Computed values

| formula | symmetry | system | theory | result |
|---|---|---|---|---|
| BaPtZn | P6_3/mmc | +1% strain applied along the [11-20] axis | vdW-DF-cx | electronic DOS in a window of about ±0.2 eV centered on the Fermi energy 0.440 states/eV per atom |
| Fe2CoPtNi2 | P4mm | - | DFT-r2SCAN | electronic DOS in a window of about ±0.2 eV centered on the Fermi energy 0.769 states/eV per atom; spin polarization around the Fermi energy -62.15 %; largest atomic spin magnetic moment 3.047 μB |
| AuPbAs | P3m1 | in the AuSbAs lattice | r2SCAN+SOC | electronic DOS in a window of about ±0.2 eV centered on the Fermi energy 0.459 states/eV per atom |
| SrNi2As2 | I4/mmm | - | DFT-PBEsol | electronic DOS in a window of about ±0.2 eV centered on the Fermi energy 0.548 states/eV per atom; Drude plasma energy ħω_p averaged over directions 4.531 eV; ab-plane unscreened plasma frequency 4.227 eV; ħω_p,c 5.085 eV; mean ρ_0 × λ over crystal directions 12.93 10⁻¹⁶ Ω m²; (ρλ)_ab 14.04 10⁻¹⁶ Ω m² |
| AuSnAs | P3m1 | - | DFT-HSE06 | electronic DOS in a window of about ±0.2 eV centered on the Fermi energy 0.418 states/eV per atom; average band velocity magnitude at E_F 10.15 10⁵ m/s |
| ZrVC2 | P6_3/mmc | - | BLYP | electronic DOS in a window of about ±0.2 eV centered on the Fermi energy 0.523 states/eV per atom |
| ordered Mg0.25Hg0.75O | Cmmm | - | DFT (LDA) | electronic DOS in a window of about ±0.2 eV centered on the Fermi energy 0.155 states/eV per atom |
| TiVC2 | P6_3/mmc | - | DFT-HSE06 | electronic DOS in a window of about ±0.2 eV centered on the Fermi energy 0.499 states/eV per atom |